r2SCAN+rVV10 gives amorphous hafnium zirconium yttrium oxide (Hf0.61Zr0.32Y0.07O1.965) (remark: a learned potential made the glass) an average BEC of Hf of 5.01 e, an average BEC of O of -2.53 e, an average BEC of Y of 3.99 e and an average BEC of Zr of 5.12 e.
r2SCAN+rVV10 gives a-HZO (Zr:Hf = 91:9) (remark: a learned potential made the glass) an average BEC of Hf of 5.16 e, an average BEC of O of -2.61 e and an average BEC of Zr of 5.22 e.
r2SCAN+rVV10 predicts that amorphous Ta52Ba19La17Ge12 oxide (remark: a learned potential made the glass) has an average BEC of Ba of 2.86 e, an average BEC of Ge of 3.64 e, an average BEC of La of 4.32 e, an average BEC of O of -2.30 e and an average BEC of Ta of 5.45 e.
r2SCAN+rVV10 gives amorphous hafnium tantalum zirconium oxide (Hf0.57Ta0.37Zr0.06O2.185) (remark: a learned potential made the glass) an average BEC of Hf of 5.10 e, an average BEC of O of -2.46 e, an average BEC of Ta of 5.86 e and an average BEC of Zr of 5.08 e.
r2SCAN+rVV10 predicts that amorphous silicon zirconium tantalum oxide (Si0.39Zr0.31Ta0.3O2.15) (remark: a learned potential made the glass) has an average BEC of O of -2.14 e, an average BEC of Si of 3.71 e, an average BEC of Ta of 5.51 e and an average BEC of Zr of 5.00 e.
r2SCAN+rVV10 predicts that amorphous aluminum silicon oxide (Al0.74Si0.26O1.63) (remark: a learned potential made the glass) has an average BEC of Al of 2.76 e, an average BEC of O of -1.76 e and an average BEC of Si of 3.15 e.
r2SCAN+rVV10 gives a-Te-Ge-Se-Si (28 at.% Ge, 26 at.% Se and 17 at.% Si, balance Te) (remark: a learned potential made the glass) an average BEC of Ge of 1.70 e, an average BEC of Se of -1.69 e, an average BEC of Si of 2.02 e and an average BEC of Te of -1.32 e.
r2SCAN+rVV10 predicts that a-Si-Sr-O (cation ratio Si:Sr = 89:11) (remark: a learned potential made the glass) has an average BEC of O of -1.64 e, an average BEC of Si of 3.19 e and an average BEC of Sr of 2.36 e.